Task: estimate the r²SCAN result for mode I cleavage on (100) in Pt2Si (space group I4/mmm) (cleaved between atomic layers 1.97 Å apart, each surface terminated by both Pt and Si).
Answer: cohesive stress at a rigid separation of 1.4 Å 10.7 GPa, cohesive stress at a rigid separation of 1.9 Å 5.22 GPa, cohesive stress at a rigid separation of 2.6 Å 1.95 GPa and cohesive stress at a rigid separation of 3.6 Å 0.45 GPa

Q: What does r²SCAN give for (10-10) cleavage through a layer of interstitial He in AlN (space group P6_3mc) (wurtzite, 1.62 He atoms/nm² (1 per 4 primitive surface cells), charge-neutral supercell, cleaved across an interlayer spacing of 1.79 Å, both faces terminated by Al and N)?
A: The cohesive stress at a rigid separation of 0.25 Å is 36.8 GPa, the cohesive stress at a rigid separation of 0.45 Å is 43.0 GPa, the cohesive stress at a rigid separation of 0.65 Å is 40.9 GPa, the cohesive stress at a rigid separation of 0.9 Å is 33.9 GPa, the cohesive stress at a rigid separation of 1.4 Å is 19.0 GPa and the cohesive stress at a rigid separation of 2.2 Å is 6.07 GPa.